DFT results

formula  system  method  shortest non-bonded adsorbate Cl to surface H distance [Å]  largest adsorption-induced change in B-Cl bond length [Å]
BCl3 on the fully Ge–H terminated Ge(111) surface  coverage 0.80 per nm², intact  r²SCAN+rVV10  3.12  0.001